Calculated properties

a-Si3N4 surface bearing 4.3 NH2 groups and 4.3 NH groups per nm², RuO4 adsorbed on a full inhibitor layer of acetic acid (bound by AcOH + NH2* → C2H3O2* + NH3; 4.3 per nm²), 1.16 nm² cell | r2SCAN+rVV10 (remark: one patch of a glass that a learned potential made; the slab has a lower form) | shortest oxygen–hydrogen distance, from the molecule to the surface: 2.03 angstrom | vertical distance of the precursor's Ru above the undisturbed layer's highest heavy atom: 0.4 angstrom | q_Bader of the adsorbed molecule: -0.05 e
gaseous MoF2(OH), name: difluoro(hydroxo)molybdenum | ωB97M-V without VV10//ωB97X-D3(BJ) | dipole moment: 2.02 D